Simulation summary

NiRu3Ga4 [Pmmm] / r2SCAN meta-GGA / density 10.12 g/cm³ / energy above competing phases 3 meV/atom / cohesive energy 4.75 eV/atom / states at Fermi level 0.34 per eV per atom
Al2SiSe [I-42d] / r2SCAN meta-GGA / volume 23.4 Å³/atom
Mg2GeSiN4 [Pmn21] / HSE06 hybrid DFT / magnetic moment 0.00 μB/atom
SrIr2GaSi [P4/nmm], (103) surface / r2SCAN meta-GGA / surface energy 1.35 J/m2
SrBi2Mo4O16 [C2/c] / HSE06 hybrid DFT / calculated band gap 3.81 eV
Sc2Ge2O7 [Fd-3m], (331) face / r2SCAN meta-GGA / surface energy 1.66 J/m2
SrBiO3 [P21/c] / DD-r2SCANH with spin-orbit coupling / excess of the least direct gap over the band gap by DD-r2SCANH 0.80 eV
MgCdZn2Te4 [I-42m] / r2SCAN meta-GGA / magnetic moment 0.00 μB/atom